Q: What does r2SCAN give for Ba₂Mg₁₅Al₂ (R3̄m)?
A: The formation energy is -0.1 eV per atom.

Q: What does r²SCANh give for Ti₁₂Sn₃SiO₃₂ (C2)?
A: The formation energy is -3.0 eV per atom.

Task: estimate the r2SCAN result for NdIrSi3 (I4mm).
Answer: formation energy -0.9 eV per atom

Q: What does r²SCAN+rVV10 give for Ba₄Bi₂O (I4mm)?
A: The formation energy is -1.7 eV per atom.

Q: What does r2SCAN give for Zr₂TiSnO₈ (P2)?
A: The formation energy is -3.1 eV per atom.

Q: What does r2SCAN give for Ca₂RuSi₂ (C2/m)?
A: The formation energy is -0.6 eV per atom.

Q: What does HSE06 give for SrPrInO₄ (P2₁2₁2₁)?
A: The formation energy is -2.6 eV per atom.

Task: estimate the r2SCAN result for Ca3V4O13 (C2/c) (no spin).
Answer: formation energy -2.9 eV per atom

Task: estimate the r2SCAN result for AgMoO2(PO4) (P21/c).
Answer: formation energy -1.9 eV per atom

Q: What does r2SCAN give for Pb3GeO5 (P21)?
A: The formation energy is -1.5 eV per atom.

Q: What does r2SCAN give for Ba₂NiScPO₃ (P4/nmm) (spin polarisation off)?
A: The formation energy is -2.6 eV per atom.

Q: What does r2SCAN give for Ba₃Sr₄O₇ (R3̄m)?
A: The formation energy is -2.9 eV per atom.

Q: What does HSE06 give for Na₂CdGeS₄ (Pmn2₁)?
A: The formation energy is -0.9 eV per atom.

Q: What does r²SCAN+rVV10 give for RbCuZrTe₃ (P2₁/m)?
A: The formation energy is -0.9 eV per atom.

Q: What does r2SCAN give for CoGa2Al6 (P-62m)?
A: The formation energy is -0.1 eV per atom.

Q: What does HSE06 give for LiCr₃O₈ (Pnnm)?
A: The formation energy is -1.7 eV per atom.